Formula	Space group	System	Theory	Remark	Surface energy [J/m2]
NiCu4Al5	P4/mmm	(101) surface, 11.6 Å film	r2SCAN	-	1.60
Hf2Ni4ZnIn	P-3m1, No. 164	(10-10) surface plane, slab thickness = 10.8 Å	PBEsol	-	2.37
Ti2Ru3Ni2Al3	P4mm, No. 99	(110) surface plane, slab thickness = 6.4 Å	r2SCAN+rVV10	doubtful: it includes the strain energy of another functional's geometry	2.53
TaFeGe	P-62m	(10-10) surface, 10.7 Å film	SevenNet-0 (machine-learned potential)	-	2.22
Nb6MoCr	I4/mmm	(100) surface, 6.8 Å film	PBEsol	-	2.58
HfFeGe	I4/mmm, No. 139	(001) surface plane, slab thickness = 19.7 Å	r2SCAN	-	1.77
CV2	Pbcn	(001) surface, 5.0 Å film	r2SCAN	-	3.40
ScCoPtGa	F-43m, No. 216	(110) surface plane, slab thickness = 8.7 Å	PET-OMat-S (machine-learned potential)	-	1.30